[r²SCAN] Mg3N2 (Amm2): magnetic moment per atom = 0.00 Bohr magnetons per atom
[r2SCAN+U] La2Cu2O5 (Pbam): largest atomic magnetic moment = 0.59 μ_B, μ0M = 0.00 T, E(lowest non-FM order) − E(FM) = -161 meV per magnetic atom
[GW (G0W0 from r2SCAN)] rhombohedral B₉C₂N₉ (R3m, no. 160): calculated band gap = 5.83 eV
[HSE06] La2FeInO6 (P21/c): calculated band gap = 3.51 eV